Simulation summary

tetragonal intermetallic MgZnSn2 (P4/mmm, tetragonal) by DFT (r2SCAN) -> heat of formation 0.09 eV atom⁻¹